## Sr4SnBi (space group P4/mmm)
DFT-r2SCAN results
⟨q_Bader⟩(Sr): 1.29 e
⟨q_Bader⟩(Sn): -2.82 e
⟨q_Bader⟩(Bi): -2.33 e

## indium antimonide
r2SCAN+rVV10 results
⟨q_Bader⟩(In): 0.53 e
⟨q_Bader⟩(Sb): -0.53 e

## triclinic Li3 Mn1 O12 P3 V1 (space group P-1)
r2SCAN+U results
⟨q_Bader⟩(Li): 0.91 e
⟨q_Bader⟩(Mn): 1.62 e
⟨q_Bader⟩(V): 2.33 e
⟨q_Bader⟩(P): 3.88 e
⟨q_Bader⟩(O): -1.53 e

## Lu4Ir7Ge6 (space group Im-3m)
DFT-r2SCAN results
⟨q_Bader⟩(Lu): 1.77 e
⟨q_Bader⟩(Ir): -1.00 e
⟨q_Bader⟩(Ge): -0.01 e

## orthorhombic Ca2 Ru1 Zn2 (space group Immm)
DFT-r2SCAN results
⟨q_Bader⟩(Ca): 1.34 e
⟨q_Bader⟩(Ru): -1.45 e
⟨q_Bader⟩(Zn): -0.61 e

## brandtite (Ca2Mn(AsO4)2·2H2O)
r2SCAN+U results
⟨q_Bader⟩(Ca): 1.66 e
⟨q_Bader⟩(Mn): 1.59 e
⟨q_Bader⟩(H): 0.64 e
⟨q_Bader⟩(As): 2.80 e
⟨q_Bader⟩(O): -1.31 e

## tetragonal Al2 Pd2 Y1 (space group I4/mmm)
DFT-r2SCAN results
⟨q_Bader⟩(Y): 1.80 e
⟨q_Bader⟩(Pd): -2.53 e
⟨q_Bader⟩(Al): 1.63 e

## orthorhombic Br1 Cl1 Eu1 (space group Pnma)
r2SCAN+rVV10 results
⟨q_Bader⟩(Eu): 1.57 e
⟨q_Bader⟩(Br): -0.77 e
⟨q_Bader⟩(Cl): -0.80 e

## orthorhombic Bi1 C1 Sc3 (space group Cmmm)
DFT-r2SCAN results
⟨q_Bader⟩(Sc): 1.41 e
⟨q_Bader⟩(C): -2.41 e
⟨q_Bader⟩(Bi): -1.81 e

## BaEuCu2Te2F2 (space group P4mm)
DFT-r2SCAN results
⟨q_Bader⟩(Ba): 1.54 e
⟨q_Bader⟩(Eu): 1.58 e
⟨q_Bader⟩(Cu): 0.22 e
⟨q_Bader⟩(Te): -0.92 e
⟨q_Bader⟩(F): -0.86 e

## tetragonal P1 Te1 U1 (space group I4/mmm)
DFT-r2SCAN results
⟨q_Bader⟩(U): 1.69 e
⟨q_Bader⟩(P): -0.82 e
⟨q_Bader⟩(Te): -0.87 e

## tetragonal Al2 Au1 La1 Ni1 (space group P4/nmm)
DFT-r2SCAN results
⟨q_Bader⟩(La): 1.57 e
⟨q_Bader⟩(Ni): -1.63 e
⟨q_Bader⟩(Au): -2.86 e
⟨q_Bader⟩(Al): 1.46 e

## orthorhombic Ge1 S4 Sr2 (space group Ama2)
r2SCAN+rVV10 results
⟨q_Bader⟩(Sr): 1.56 e
⟨q_Bader⟩(Ge): 1.41 e
⟨q_Bader⟩(S): -1.13 e

## hexagonal Si3 Ti1 Y1 (space group P6_3/mmc)
DFT-r2SCAN results
⟨q_Bader⟩(Y): 1.74 e
⟨q_Bader⟩(Ti): 1.16 e
⟨q_Bader⟩(Si): -0.97 e

## Mg2Pd4Ga3 (space group C2/m)
DFT-r2SCAN results
⟨q_Bader⟩(Mg): 1.61 e
⟨q_Bader⟩(Pd): -0.99 e
⟨q_Bader⟩(Ga): 0.24 e

## monoclinic Ba3 Ce2 P6 U1 (space group C2/m)
r2SCAN+rVV10 results
⟨q_Bader⟩(Ba): 1.33 e
⟨q_Bader⟩(Ce): 1.73 e
⟨q_Bader⟩(U): 1.86 e
⟨q_Bader⟩(P): -1.55 e